Calculated properties

| compound | symmetry | case | functional | remark | γ_surf [J m-2] |
|---|---|---|---|---|---|
| MgNb2O6 | Pbcn | (310) surface | r2SCAN meta-GGA | - | 1.20 |
| MnIn₂₂SiAs₈Se₂₄ (1 0 0) surface | Cm | - | r2SCAN+rVV10 | may be polar | 0.58 |
| Mn₂Rh₃Bi (1 1 3) surface | P4/nmm | - | r2SCAN meta-GGA | - | 1.34 |
| Rb₂Ta₂WTeO₁₂ (1 0 0) surface | C2/m | - | r2SCAN meta-GGA | - | 1.03 |
| Y₂Pd₆B (1 1 1) surface | Fm3̄m | - | r2SCAN meta-GGA | - | 1.22 |
| Sr₂HgO₃ (101̄4) surface | R3̄m | - | r2SCAN+rVV10 | - | 0.60 |
| AuHg₂ (101̄0) surface | P6₃/mmc | - | r2SCAN+rVV10 | perhaps lowered by a distortion | 0.53 |
| Sc₆PtCu₂₆Al₃ (1 0 3) surface | P4̄m2 | - | r2SCAN meta-GGA | - | 1.70 |
| Zr3Ni | Pnma | (010) surface, no spin | r2SCAN meta-GGA | - | 1.98 |
| MgMo₅Zn₄Ga₁₀ (3 1 2) surface | I4/m | - | r2SCAN meta-GGA | - | 1.64 |
| Ta₇C₈ (1 0 0) surface | Fm3̄m | - | r2SCAN meta-GGA | - | 1.64 |
| LaCu3Ni4O12 | Im-3 | (100) surface | r2SCAN meta-GGA | - | 1.49 |